Computed values

HSE gives neutral V_W in cubic Nb6WAl (Pm-3, #200) (pure-element reservoirs, 32-atom supercell) (remark: doubtful: it includes the strain energy of another functional's geometry) an energy of formation of 3.08 eV.
BLYP+SOC gives a (001)-oriented surface of tetragonal manganese disilicide (MnSi2) (I4/mmm, #139) (slab thickness = 7.3 Å) an electronic density of states near the Fermi level (within about 0.2 eV) of 0.821 states/eV per atom, a largest on-site spin moment of 0.116 μ_B and a magnitude of the largest atomic orbital magnetic moment of 0.003 μ_B.
PET-OMat-S (machine-learned potential) predicts that the (100) surface of Ag7Cu (Cmmm) (19.4 Å film) has a surface energy σ of 0.86 J/m².
r2SCAN+rVV10 gives neutral Ni_V in triclinic NiV2F12 (P-1, #2) (cell size N_atoms = 45) a mean radial displacement of the defect's first coordination shell (positive outward) of 0.001 Å and a greatest distance moved by any host atom of 0.125 Å.